{"compound": "a-Ta16.8Hf7.9Al7O68.3", "method": "r2SCAN with HSE06's shift", "remark": "a learned potential made the glass", "theoretical Tauc gap [eV]": 4.90, "refractive index at 633 nm": 2.005}
{"compound": "a-Hf19.8Ta8.6Zr3.5O68.1", "method": "r2SCAN with HSE06's shift", "remark": "a learned potential made the glass", "theoretical Tauc gap [eV]": 4.96, "refractive index at 633 nm": 2.144}
{"compound": "a-Al18.2Si12.7Zr5.5O63.6", "method": "r2SCAN with HSE06's shift", "remark": "a learned potential made the glass", "theoretical Tauc gap [eV]": 5.80, "refractive index at 633 nm": 1.681}
{"compound": "a-Al–Si–O–N (24.5 at.% Al, 17 at.% Si, 33.9 at.% O and 24.6 at.% N)", "method": "r2SCAN with HSE06's shift", "remark": "a learned potential made the glass", "theoretical Tauc gap [eV]": 5.12, "refractive index at 633 nm": 1.804}